Crystal  Space group  System  Theory  Remark  Surface energy [J/m2]
Y₆Ru₅Ag(001) surface  Immm  14.3 Å film  DFT (PBEsol)  -  1.7
In₂Ga₂P₃As(010) surface  Cm  4.0 Å film  DFT (PBEsol)  -  0.5
Ta₂Pt(101) surface  I4/mcm  12.0 Å film  PET-MAD-S 1.6 (machine-learned potential)  -  2.7
YTaN2  Pnma  (010) surface, 4.8 Å film  r2SCAN+SOC  doubtful: it includes the strain energy of another functional's geometry  2.1
ZrNiGe(101̄0) surface  P6₃mc  10.6 Å film  PET-OMat-S (machine-learned potential)  -  2.0
CaZnP  C2/m  (110) surface, 14.9 Å film  PBEsol+U  doubtful: it includes the strain energy of another functional's geometry  1.1
La₂PdGa(110) surface  P4/mmm  7.7 Å film  HSE06 hybrid DFT  doubtful: it includes the strain energy of another functional's geometry  0.9
Ni₈Sb(101) surface  I4/mmm  12.9 Å film  DFT (PBEsol)  -  2.3
YFe4Si2  P42/mnm  (100) surface, 7.0 Å film  r2SCAN meta-GGA  doubtful  2.2
Ti2V2W3  R-3m  (10-11) surface, 11.2 Å film  DFT (PBEsol)  -  2.9
RbScO₂(110) surface  I4̄2d  4.2 Å film  r2SCAN meta-GGA  -  1.0
wolframite-type ScTaO₄(110) surface  -  3.7 Å film  HSE03  doubtful: it includes the strain energy of another functional's geometry  1.1
Zr₃Au(110) surface  P4/mmm  6.8 Å film  r2SCAN meta-GGA  -  1.7
WRhPt(010) surface  Imm2  9.7 Å film  HSE06 hybrid DFT  doubtful: it includes the strain energy of another functional's geometry  3.5
Ba₅SnS₆(010) surface  C2/m  6.6 Å film  SCAN+rVV10  doubtful: it includes the strain energy of another functional's geometry  0.9
ThRhSb  F-43m  (110) surface, 7.0 Å film  DFT (PBEsol)  -  1.3
NiSn₃(0001) surface  P6₃/m  5.9 Å film  TM  doubtful: it includes the strain energy of another functional's geometry  0.7
SrAg₂GeS₄(001) surface  I222  7.6 Å film  mBEEF  doubtful: it includes the strain energy of another functional's geometry  0.3
CaAuZn₃(110) surface  Cmcm  10.2 Å film  HSE06 hybrid DFT  doubtful: it includes the strain energy of another functional's geometry  0.7
AuGaTe₃(001) surface  P1̄  12.5 Å film  HSEsol  doubtful: it includes the strain energy of another functional's geometry  0.3
LaBiO2Se  P21/m  (010) surface, 8.1 Å film  HSE06 hybrid DFT  -  0.5
Ag₇Zn₂Ga₂(010) surface  Imm2  17.6 Å film  vdW-DF2  doubtful: it includes the strain energy of another functional's geometry  0.3
LiScIrSb  F-43m  (110) surface, 4.5 Å film  HISS  doubtful: it includes the strain energy of another functional's geometry  1.2
SrMgCu₂Ga₂(112̄0) surface  P3̄m1  4.3 Å film  HSE06 hybrid DFT  doubtful: it includes the strain energy of another functional's geometry  0.9
TaVWSi₆(010) surface  Fmm2  7.9 Å film  HSE06 hybrid DFT  doubtful: it includes the strain energy of another functional's geometry  2.3
TaMo₆(100) surface  I4/mmm  4.7 Å film  EAM (force field)  -  2.5
MgZn₄S₄Te(112̄0) surface  R3m  7.9 Å film  HISS  doubtful: it includes the strain energy of another functional's geometry  0.4
Pb4SnSSe4  I4/m  (100) surface, 4.8 Å film  PET-OMat-S (machine-learned potential)  -  0.3
InAl₂As₃(010) surface  Cc  18.5 Å film  DFT-LDA  doubtful: it includes the strain energy of another functional's geometry  0.8
BaS₃(100) surface  Aea2  6.8 Å film  PET-MAD-S 1.6+D3(BJ) (machine-learned potential)  -  0.4
Rh2AgSn4  R-3m  (10-11) surface, 3.6 Å film  TM  doubtful: it includes the strain energy of another functional's geometry  1.1
ScV4Ru5  P4/mmm  (110) surface, 8.5 Å film  DFT (PBEsol)  -  2.5